When Dy2CdFe2Sn3 intermetallic (Cmcm, No. 63) is calculated with GGA-PBE, the energy of formation is -0.24 eV per atom. When the calcium scandium cobalt oxide Ca2ScCoO5 (Ima2, No. 46) is calculated with PBE+U, the largest spin moment on one atom is 2.950 μB. We ran GGA-PBEsol on InAl3Sb2As2 (C2) and found that its energy of formation is -0.23 eV per atom. When the indium gallium aluminum phosphide InGaAl2P4 (Pm, No. 6) (+0.75% strain applied along the [010] axis) is calculated with r²SCAN, the longest distance from P to its first shell of neighbours is 2.553 Å and the mean transverse strain is -0.177 %.